PBEsol + SOC + Landauer transport run on Ag at the grain boundary of a Σ7 (321)[-111] symmetric tilt bicrystal of fcc Ir, substituting for Ir, 1.21 solute atoms per nm² (remark: the same calculation in r2SCAN missed its lab check on pure metals' clean boundaries; may not be converged) finished: RA_doped − RA_clean = 0 fΩ m², RA = 0.743 fΩ m², mean electron reflectivity = 58.7 %, Landauer conductance per unit cross-sectional area = 0.7898 ×10¹⁵ S/m²
r2SCAN+rVV10 run on a single Mg adatom on bare anatase TiO2(101) (remark: this method missed its lab check on metal adatoms; the program warned about an electronic state; one such structure, met by chance) finished: ΔE_ads relative to the free atom, after incorporation into or rearrangement of the surface = -3.487 eV
B2GP-PLYP-D3(BJ)//ωB97X-D3(BJ) run on isolated-molecule dissociation AlCl2(hmds) → AlCl2 + hmds, hmds: bis(trimethylsilyl)amido (remark: not checked against measurements) finished: bond cleavage energy at 0 K = 4.94 eV
r2SCAN on r2SCAN+rVV10 geometries run on Pd(111) (clean surface), Cl atom (bonded to 3 Pd of the surface) of the adsorbed product of the step WCl5 → WCl4* + Cl*, coverage 0.95 per nm² (remark: the product may have lower forms) finished: ground-state Bader charge of Cl = -0.39 e, atoms-in-molecules (AIM) charge on Cl with the core vacancy present and its charge counted = 0.01 e, extra electrons in the adsorbate's Bader volumes with the core hole relative to the ground state (overestimate of charge transfer) = 0.68
RPBE//r2SCAN+rVV10 run on initially bare Si0.5Ge0.5(100)-p(2×2) with buckled dimers after adsorption of 6.5 F per nm², removal of one surface atom as SiF4(g), 1.23 nm² cell (remark: not checked against measurements; a rebuilt layer, which a real surface needn't reach; an upper bound; one random arrangement of the alloy) finished: energy required for removal at the least strongly held site found, any ligands being taken from the surface = 1.33 eV
r2SCAN+rVV10 run on pyridine adsorbed on bare diamond(100), with symmetric dimers (2×1), coverage 0.99 per nm², intact (remark: this method missed its lab check) finished: adsorption energy, defined as E(adsorbate/surface) − E(surface) − E(free adsorbate) = -5.85 eV
RPBE//rev-vdW-DF2 run on reaction Ta(NH2)Cp(CO)3* → Ta(NH2)Cp(CO)2* + CO* on N-terminated ε-TaN(10-11) (remark: this method puts whole depositions too far uphill) finished: ΔE of reaction with adsorbates at infinite separation = -1.45 eV
HSE06 hybrid DFT run on GaN, v_N–Cd_Ga pair, charge +1, spin 1/2, about Cs symmetry, nucleus: Ga with 4 N at 1.93 to 1.98 Å, 5.45 Å from the atom with the most spin, mean of 2 alike (remark: this charge is never the stable one) finished: ⁶⁹Ga nuclear quadrupole coupling eQV_zz/h = 10.6 MHz, EFG asymmetry parameter η = 0.58, spin density integrated over the atom's Voronoi cell = 0.004 electrons, s-projected spin magnetization within the atom's PAW sphere = 0.001 electrons, p contribution to the site's PAW-sphere spin magnetisation = 0.002 electrons, d-orbital spin population in the atom's PAW sphere = 0.001 electrons